First-principles data

Within PBEsol, Sr6Si2SO (C2/m) (remark: doubtful: the cell and its end members may not have kept one structure) is found to have a mixing energy relative to Sr₃SiO and Sr₃SiS in the Imma structure of 25.61 meV/atom.